Formula, Symmetry, Case, Method, Remark, Result
m-HfO₂, -, "N_O–Ta_Hf pair, charge +1, spin 1/2, on the O site with 3 Hf at a mean 2.08 Å, about C1 symmetry, nucleus: O with 3 Hf at 2.05 to 2.13 Å, 2.79 Å from the atom with the most spin", PBEsol on HSE06 geometries, this charge is never the stable one, isotropic ¹⁷O hyperfine coupling a -5.26 MHz; axial ¹⁷O hyperfine coupling b (A∥ = a + 2b) -6.00 MHz; net spin on the atom (in its Voronoi cell) 0.038 electrons
θ-Al2O3, C2/m, "Ga on Al's site next to Mg on Al's site, charge +1, spin 1, on the Al site with 4 O at a mean 1.77 Å and the Al site with 6 O at a mean 1.93 Å, about C1 symmetry, nucleus: O with 2 Al at 1.83 to 1.97 Å and 1 Mg at 2.10 Å, 3.18 Å from the atom with the most spin", r²SCAN on HSE06 geometries, in a test radical the isotropic part was over 25% off the all-electron value, isotropic ¹⁷O hyperfine coupling a -37.4 MHz; axial ¹⁷O hyperfine coupling b (A∥ = a + 2b) -46.8 MHz
monoclinic ZrO₂, -, "N_O–Sr_Zr pair, charge +2, spin 1/2, on the O site with 3 Zr at a mean 2.09 Å, about C1 symmetry, nucleus: O with 1 N at 1.34 Å and 3 Zr at 2.29 to 2.61 Å, 1.34 Å from the atom with the most spin", PBEsol on HSE06 geometries, -, isotropic ¹⁷O hyperfine coupling a -11.5 MHz; axial ¹⁷O hyperfine coupling b (A∥ = a + 2b) -32.7 MHz; quadrupole coupling eQVzz/h of ¹⁷O -10.5 MHz; net spin on the atom (in its Voronoi cell) 0.186 electrons